## fcc calcium metal
r²SCAN results
density of electronic states g(E) within roughly 0.2 eV on either side of the Fermi level: 1.162 states/eV per atom
direction-averaged Drude plasma frequency: 4.641 eV
direction-averaged ρλ: 12.75 10⁻¹⁶ Ω m²